Compound	Method	Remark	Energy of the substitutional La above the most stable state of La there [eV]	Energy of the pair of substitutional La and a vacancy on Rh sites above the most stable state of La there [eV]
La diffusion in fcc Rh (bulk)	RPBE	the same calculation in r2SCAN missed its lab check	0.00	0.67